Computed values

Na2HfO6H6 in R-3, orbitals: H Hf Na O by r2SCAN+rVV10 -> proportion of oxygen p states at the bottom of the conduction band of a free-standing single layer 2 %